{"formula": "In5GaP5As", "sg": "Cm, No. 8", "case": "Al dopant on an In site (site 1 of 5), 1 out of 15", "xc": "DD-r2SCANH", "calculated width of the largest electronic gap close to E_F [eV]": 1.571, "calculated energy separation between the highest filled and lowest empty states [eV]": 1.571}
{"formula": "Pb4CdSTe4", "sg": "P-1, No. 2", "case": "neutral Cd self-interstitial, 30-atom supercell", "xc": "HSE06", "calculated width of the largest electronic gap close to E_F [eV]": 0.783, "calculated energy separation between the highest filled and lowest empty states [eV]": 0.000}
{"formula": "CsNaHgTe2", "sg": "I-4m2, No. 119", "case": "neutral Te on the Hg site, 45-atom supercell", "xc": "HSE06", "calculated width of the largest electronic gap close to E_F [eV]": 1.174, "calculated energy separation between the highest filled and lowest empty states [eV]": 1.174}
{"formula": "KGeTe3", "sg": "P-1, No. 2", "xc": "TM", "calculated width of the largest electronic gap close to E_F [eV]": 0.855, "calculated energy separation between the highest filled and lowest empty states [eV]": 0.855}